Calculations on PuS (space group Fm-3m) with DFT (r2SCAN) yield a DOS within ~0.4 eV of E_F of 1.724 states/eV per atom, a degree of spin polarisation around E_F of 87.21 % and a maximum site-projected spin moment of 5.072 μ_B. With PBEsol+DMFT, we obtain for an As substitutional on Sn (As_Sn) in RhSn2 (space group I4/mcm, tetragonal) (25% As substitution) a largest persistent d-electron local moment in the paramagnet of 0.052 μ_B and a largest instantaneous d-shell magnetic moment of 1.169 μ_B. Calculations on a neutral Ru monovacancy (V_Ru) in Ru2IrSi3 (space group P4/mmm, tetragonal) (24-atom cell, μ_i = μ_i(pure element)) with DFT (LDA) (remark: doubtful: it includes the strain energy of another functional's geometry) yield a defect formation energy of 1.67 eV. Calculations on Ca2VMnO7 (space group Cm) with hybrid DFT (HSE06) yield a calculated largest energy gap near the Fermi level of 3.160 eV, a calculated occupied-unoccupied gap of 3.160 eV and a maximum site-projected spin moment of 1.593 μ_B.